First-principles data

We ran optB88-vdW on a neutral Sb vacancy in Sr2LaSbO6 [P21/c] (40-atom cell) (remark: doubtful: the moment doesn't fit the electron count, so bands are partly filled on this k-mesh) and found that its net spin moment of the cell is 3.608 μB and its largest spin moment on one atom is 0.641 μB.
When Nb(Mg) (4-fold site) in orthorhombic Mg2SiO4 [Cmc21] (1 in 12) is calculated with r2SCAN, the net spin moment of the cell is 1 μB and the largest spin moment on one atom is 0.607 μB.
We ran PBEsol on a neutral Cs vacancy in Cs2LiYI6 [Fm-3m] (40-atom cell) (remark: doubtful: the moment doesn't fit the electron count, so bands are partly filled on this k-mesh) and found that its net spin moment of the cell is 0.822 μB and its largest spin moment on one atom is 0.028 μB.
When Sr(Ba) in tetragonal Ba2CoSi2O7 [P-421m] (12.5% Sr) is calculated with PBEsol, the net spin moment of the cell is 12 μB and the largest spin moment on one atom is 2.444 μB.
When a neutral Te-on-Ni antisite in NiTeO2 [R-3m] (32-atom cell) is calculated with HISS (remark: doubtful), the net spin moment of the cell is 1.291 μB.
When a neutral Br vacancy in CaInClBr2 [Cmcm] (30-atom cell) is calculated with r2SCAN+rVV10, the net spin moment of the cell is 1 μB and the largest spin moment on one atom is 0.138 μB.
We ran N12 on Te(Nb) in tetragonal YNbO4 [I41/a] (25% Te) and found that its net spin moment of the cell is 1 μB.
We ran PBEsol on neutral V(Cs) in cubic CsRbTe [F-43m] (24-atom cell) and found that its net spin moment of the cell is 1 μB and its largest spin moment on one atom is 0.123 μB.
We ran LDA on neutral V(S) in trigonal MnS2O6F2 [P-3] (33-atom cell) (remark: doubtful) and found that its net spin moment of the cell is 9 μB and its largest spin moment on one atom is 3.382 μB.
When Au(Co) in tetragonal CoPd2Al3 [P4/mmm] (1 in 4) is calculated with PBEsol (remark: doubtful), the net spin moment of the cell is 1.345 μB.
When neutral Fr(i) in hexagonal FrNiBr3 [P63/mmc] (30-atom cell) is calculated with HLE16, the net spin moment of the cell is 11 μB and the largest spin moment on one atom is 1.293 μB.
When neutral V(Al) (site 3 of 3) in monoclinic ScGa3Al3N7 [Cm] (42-atom cell) is calculated with r2SCAN+rVV10, the net spin moment of the cell is 3 μB and the largest spin moment on one atom is 0.635 μB.
When neutral V(Se) (site 3 of 7) in monoclinic Hf4SSe7 [Pm] (24-atom cell) is calculated with rVV10 (remark: doubtful), the net spin moment of the cell is 0.442 μB and the largest spin moment on one atom is 0.028 μB.
We ran HSE03 on neutral V(Cs) (9-fold site) in monoclinic Cs3IrF6 [C2/m] (30-atom cell) (remark: doubtful) and found that its net spin moment of the cell is 0.291 μB.
When Cd substituting for Hf in monoclinic HfO2 [P21/c] (12.5% Cd) is calculated with SCAN+rVV10, the net spin moment of the cell is 2 μB and the largest spin moment on one atom is 0.466 μB.
When H(O) (5-fold site) in YAP (YAlO3) (8.33% H) is calculated with LDA, the net spin moment of the cell is 0.997 μB and the largest spin moment on one atom is 0.141 μB.
When neutral Ca(i) in trigonal Ca2H3Br [P-3m1] (54-atom cell) is calculated with r2SCAN, the net spin moment of the cell is 2 μB and the largest spin moment on one atom is 0.228 μB.
When neutral Cu(i) in monoclinic Li2MoOF5 [Cm] (27-atom cell) is calculated with r2SCAN, the net spin moment of the cell is 4 μB and the largest spin moment on one atom is 1.031 μB.
When neutral V(Al) in hexagonal Mn4AlSnC2 [P-6m2] (32-atom cell) is calculated with HSE06 (remark: not the ground state; doubtful), the net spin moment of the cell is 49.23 μB.
When a neutral Ca-on-Rb antisite in Rb2CaNiF6 [Fm-3m] (30-atom cell) is calculated with r2SCAN+rVV10, the net spin moment of the cell is 5 μB and the largest spin moment on one atom is 1.709 μB.
When Ag(Ti) in TiO2-II (25% Ag) is calculated with r2SCAN, the net spin moment of the cell is 0.950 μB and the largest spin moment on one atom is 0.328 μB.
When Ir(Sn) in rutile SnO2 [P42/mnm] (1 in 8) is calculated with LDA, the net spin moment of the cell is 1 μB and the largest spin moment on one atom is 0.601 μB.
When Bi(Se) in monoclinic Hg2Zn2S3Se [Cm] (1 in 4) is calculated with r2SCAN+rVV10 (remark: doubtful: the moment doesn't fit the electron count, so bands are partly filled on this k-mesh), the net spin moment of the cell is 0.778 μB and the largest spin moment on one atom is 0.186 μB.
When Pd(Ir) in rhombohedral IrCoNi2Al4 [R-3m] (1 in 4) is calculated with PBEsol (remark: doubtful: two programs disagree under PBEsol), the net spin moment of the cell is 2.388 μB.
When Fe substituting for Ge in post-perovskite MgGeO3 [Cmcm] (1 in 6) is calculated with TASK, the net spin moment of the cell is 4 μB and the largest spin moment on one atom is 3.625 μB.
When Hf(Ti) in pyrochlore Gd2Ti2O7 (1 in 8) is calculated with r2SCAN, the net spin moment of the cell is 56 μB and the largest spin moment on one atom is 6.903 μB.
When a neutral Mo vacancy in VWMoMn [F-43m] (32-atom cell) is calculated with PBEsol (remark: doubtful), the net spin moment of the cell is 0.226 μB and the largest spin moment on one atom is 0.119 μB.
We ran PBEsol on neutral V(As) in rhombohedral CaGa2As2O7 [R32] (36-atom cell) and found that its net spin moment of the cell is 3 μB and its largest spin moment on one atom is 0.540 μB.
We ran PBEsol+SOC on Fe(Si) in CdI2-type SiS2 (1 in 9) and found that its net spin moment of the cell is 1.998 μB, its largest spin moment on one atom is 1.728 μB and its largest orbital moment on one atom, in size is 0.167 μB.
We ran PBEsol on a neutral La vacancy in LaPO4 [P21/c] (24-atom cell) and found that its net spin moment of the cell is 3 μB and its largest spin moment on one atom is 0.339 μB.
We ran LAK on N(O) (6-fold site) in antiferrodistortive SrTiO3 (16.7% N) and found that its net spin moment of the cell is 1 μB and its largest spin moment on one atom is 0.578 μB.
When neutral F(i) in hexagonal LiBaP [P63/mmc] (24-atom cell) is calculated with r2SCAN (remark: doubtful: the moment doesn't fit the electron count, so bands are partly filled on this k-mesh), the net spin moment of the cell is 0.778 μB and the largest spin moment on one atom is 0.200 μB.